Simulation summary

Formula; Space group; Method; Result
Nb5TiC3N3; P3m1; PET-OMat-S (machine-learned potential); "C44 89.87 GPa; ν (Hill average) 0.286; aggregate compressional wave velocity VP 7.886 km s⁻¹; polycrystalline transverse sound velocity 4.314 km s⁻¹; θD from the mean sound velocity 638.8 K"
PbRu2La2Si; P4mm; PET-OMat-S (machine-learned potential); "C44 8.52 GPa; ν (Hill average) 0.307"